DFT results

bare TiN(100) vs. a-Al2O3, σ(OH) = 7.2 nm⁻², initial uptake of bis(ethylbenzene)molybdenum after the inhibitor aniline (100 Pa; a full layer wherever it stays), p_precursor = 10 Pa by transition-state theory on rev-vdW-DF2//r²SCAN+rVV10 (no better than guessing on published processes) (remark: this method missed its lab check on sticking probabilities; first steps on ideal surfaces, not a film's selectivity; one patch of a glass that a learned potential made; the slab has a lower form; this approach missed its lab check on selectivity; uptake on TiN(100) may be too low) → log₁₀ of the uptake-rate ratio of TiN(100) to Al2O3 at 150 °C -39.3